Calculated properties

| Compound | Symmetry | Case | Functional | Remark | Ionization potential [eV] | observed |
|---|---|---|---|---|---|---|
| monoclinic BaAs₂P(001) | C2/m, monoclinic | 4.5-Å-thick slab | HSEsol | - | 2.7 | - |
| hexagonal LiBC(11-20) | P6₃/mmc, hexagonal | 6.9-Å-thick slab | revTPSS | - | 4.4 | - |
| InSb₂S₄F | - | substitutional germanium on the antimony site (5-fold site) in a sheet, on 1 of 8 sublattice sites | r2SCAN meta-GGA | doubtful | 5.7 | - |
| tetragonal Cs₂SbOF₅(100) | I4mm, tetragonal | 12.6-Å-thick slab | HISS | - | 7.8 | - |
| orthorhombic InSbSe₃(100) | Pnma, orthorhombic | 5.0-Å-thick slab | HLE17 | - | 6.7 | - |
| tetragonal GaSb(001) | P4₂/mnm, tetragonal | 4.3-Å-thick slab | HSE06 hybrid DFT | - | 5.6 | GaSb (F-43m): ionisation energy = 4.8 eV (photoemission threshold) |
| orthorhombic Na₂KP(010) | Pmmn, orthorhombic | 16.0-Å-thick slab | PBEsol+D3(BJ)-ATM | - | 2.6 | - |
| monoclinic RbCl₂F(010) | Cm, monoclinic | 6.9-Å-thick slab | HSE06 hybrid DFT | - | 7.1 | - |
| rhombohedral In₅P₄As(11-20) | R-3m, rhombohedral | 3.9-Å-thick slab | HISS | - | 5.0 | - |
| SnZnSeTe | P63mc | sheet, 1 layer | sX-LDA | doubtful | 6.6 | - |
| trirutile Bi₂MgO₆(001) | - | 9.8-Å-thick slab | DFT-LDA | - | 7.0 | - |
| orthorhombic GaAl₂PAs₂(010) | Imm2, orthorhombic | 5.9-Å-thick slab | revTPSS | - | 5.4 | - |
| LaTlSeTe | R3m | (11-20) surface, 6.7 Å film | r2SCAN meta-GGA | - | 4.4 | - |
| double perovskite BiLuSr₂O₆(010) | - | 11.9-Å-thick slab | GGA-PBEsol | - | 5.6 | - |
| TlCu3Se2 | C2/m | (110) surface, 11.1 Å film | HSE06 hybrid DFT | - | 4.7 | - |
| monoclinic ZrHf₄S₈Te₂ | C2/m, monoclinic | two-dimensional structure, N = 2 layers | HSE06+D3 | - | 5.4 | - |
| 1T-PdSe₂ | P-3m1, trigonal | two-dimensional structure, 1-layer-thick film | rVV10 | - | 5.6 | - |
| tetragonal CaSrGe(100) | P4/nmm, tetragonal | 12.2-Å-thick slab | HSE06 hybrid DFT | - | 3.0 | - |
| trigonal TlPbCsBr₆(11-20) | P312, trigonal | 15.1-Å-thick slab | r2SCAN+rVV10 | - | 6.9 | - |
| tetragonal BeNaP(100) | P4/nmm, tetragonal | 9.4-Å-thick slab | r2SCAN+D4 | - | 3.8 | - |
| rhombohedral Ge₂SeTe(11-20) | R3m, rhombohedral | 6.1-Å-thick slab | GGA-PBEsol | - | 4.8 | - |
| tetragonal AlInCu₂S₄(100) | I-42m, tetragonal | 5.4-Å-thick slab | r2SCAN meta-GGA | - | 5.2 | - |
| monoclinic PtTiSe₄ | C2/m, monoclinic | two-dimensional structure, N = 2 layers | HSE06+D3 | - | 5.8 | - |
| Ag3SiTe4 | I-42m | (100) surface, 12.3 Å film | r2SCAN meta-GGA | - | 4.8 | - |